HSE06 run on SiO2 on Si(111) (model 2), Si dangling bond (backed by three Si, a centre of the Pb family) near the interface, 1.6 Å into the Si from interface 1, Fermi level at the VBM of Si, against H2 molecules (remark: one site in one model; not checked against measurements) finished: formation energy from the H-passivated site (charge +1) = 1.14 eV, formation energy from the H-passivated site (charge 0) = 1.21 eV, formation energy from the H-passivated site (charge -1) = 2.14 eV